tetragonal Mn₂KSbSe (I4mm), transition: Néel | r²SCAN+rVV10 fit to orders, Monte Carlo | T_N from exchange constants fitted to spin-configuration energies: 371 K